[RPBE//rev-vdW-DF2] cleavage of NH₃* into NH₂* and H* on the Al/Cu-terminated (101) surface of θ-phase CuAl₂: ETS − EIS, with the adsorbed reactant as initial state = 1.04 eV, transition-state energy relative to the gas-phase reactant = 0.54 eV
[DFT (r2SCAN)] Pd in Fm3̄m, bromine in an interstitial position (Brᵢ), most stable site, Br next to 6 Pd (remark: run without spin, though r2SCAN would give the crystal moments): Br vibrational energy ħω (lowest of three modes, frozen host lattice) = 29 meV, intermediate ħω of the three localized Br modes in a rigid host lattice = 29 meV, highest vibrational mode energy ħω of Br (host atoms fixed) = 29 meV
[LAK on r²SCAN geometries] amorphous Ga2O3, O atom (bonded to 3 Ga; to 4 Ga without the defect; 2.49 Å from the defect) at an O vacancy holding one H (charge -1; as H on metal; the missing O was bonded to 3 Ga; nearest metals Ga at 1.9 Å, Ga at 1.9 Å, Ga at 2.0 Å, Ga at 2.6 Å and Ga at 3.2 Å) (remark: such values missed their lab check; a learned potential made the glass; metals trap two of the electrons): ¹⁷O quadrupole coupling C_Q (eQV_zz/h) = 3.58 MHz
[hybrid DFT (HSE06)] rocksalt PbSe in Fm3̄m, hydrogen in an interstitial position (Hᵢ) (remark: a charge may not be stable; a further charge may be stable; this method missed its lab check): max. stable charge state q = 1 e, q_min (lowest stable charge state) = -1 e
[G0W0@ωB97X-D3(BJ)//ωB97X-D3(BJ)] gaseous OtBu, name: tert-butoxyl radical (remark: not checked against measurements): binding energy of occupied level 1, counted from the highest, with levels of like energy grouped = 10.2 eV, binding energy of occupied level 2, counted from the highest, with levels of like energy grouped = 10.8 eV, binding energy of occupied level 3, counted from the highest, with levels of like energy grouped = 11.5 eV, binding energy of occupied level 4, counted from the highest, with levels of like energy grouped = 12.5 eV, binding energy of occupied level 5, counted from the highest, with levels of like energy grouped = 13.0 eV, binding energy of occupied level 6, counted from the highest, with levels of like energy grouped = 13.2 eV
[LDA on r²SCAN+rVV10 geometries] Ru/o-ZrO₂/Ru stack in short circuit ((111)-oriented Pca2_1 film, (0001)-oriented metal), 6 cation planes thick, hcp Ru strained to fit the film, abrupt single-domain model, polarization counted from cubic fluorite, with 1/2 O removed for each outermost cation at its top interface, polarized toward the top interface (remark: not checked against measurements): normal component of the electric field within the film (negative if directed against the polarisation) = -0.8 MV/cm
[DFT (r2SCAN)] amorphous indium gallium zinc oxide with an atomic ratio of In:Ga:Zn = 1:3:6, Zn atom (bonded to 4 O; 3.86 Å from the defect) at interstitial H (charge -1; as H on metal; nearest metals Zn at 1.6 Å, Zn at 1.8 Å, Ga at 2.5 Å, Zn at 3.1 Å and Zn at 3.3 Å) (remark: not checked against measurements; a learned potential made the glass; usually not the lowest form at this charge; without the cell's charged background, about 0.2 eV higher per unit of positive charge; with the core hole its sign may differ): Zn 1s XPS binding energy shift (initial-state approximation) referenced to the mean of all Zn sites in the defect-free film = -0.11 eV, initial-state Zn 1s core-level shift (CLS) from the same atom's binding energy in the pristine structure = -0.09 eV
[DFT-PBEsol] one Co atom adsorbed on two Ir monolayers grown pseudomorphically on Ru(0001) (remark: not checked against measurements; the added element's arrangement is assumed): hopping barrier along the easiest diffusion direction = 0.312 eV